Simulation summary

At the r²SCAN level, amorphous Ge25Si9Se50Te16 (remark: a learned potential made the glass) shows an ε(0) of 10.676.
According to r²SCAN, glassy La–Hf–Zr–O (17.8 at.% La, 10.2 at.% Hf, 8.3 at.% Zr and 63.7 at.% O) (remark: a learned potential made the glass) has an ε(0) of 23.767.
At the r²SCAN level, amorphous Zn39Sn37In24 oxide (remark: a learned potential made the glass) shows an ε(0) of 16.478.
According to r²SCAN, glassy Ta–Al–Zr–O (16.2 at.% Ta, 10 at.% Al, 6.1 at.% Zr and 67.7 at.% O) (remark: a learned potential made the glass) has an ε(0) of 18.346.